Calculated properties

* β-yttrium(III) fluoride, Cu substituting for Y: DD-RSH-CAM (remark: this charge state isn't settled) nearest-neighbor Cu-F distance (charge state +4) 1.83 Å, distance of the Cu atom from the lattice site, charge +4 0.87 Å, nearest-neighbor Cu-F distance (charge state +1) 1.80 Å, distance of the Cu atom from the lattice site, charge +1 0.65 Å, nearest-neighbor Cu-F distance (charge state 0) 1.81 Å, distance of the Cu atom from the lattice site, charge 0 0.63 Å